{"compound": "gas-phase reaction of Rh(C2H4)2(acac) with SiH2Cl2 to give Rh(SiH2Cl)(C2H4)2(acac)Cl", "system": "acac: acetylacetonate", "method": "ωB97X-D3(BJ)", "Hirshfeld charge on the Rh in the product [e]": 0.36}
{"compound": "the gas-phase oxidative addition Rh(EtCp)(CO) + HI → RhH(EtCp)I(CO)", "method": "ωB97X-D3(BJ)", "Hirshfeld charge on the Rh in the product [e]": 0.28}